Compound, Space group, Theory, Calculated bandgap [eV]
monoclinic C₆H₁₈Cl₂O₆P₂Pd, #9, r2SCAN+rVV10, 3.54
monoclinic C₆H₄ClN₃O₅, #14, r2SCAN+rVV10, 2.58